Calculated properties

Q: What does optPBE-vdW give for the (010) facet of Ga2SSe2 [Cm] (9.4 Å thick layer)?
A: The theoretical min. direct gap is 1.803 eV.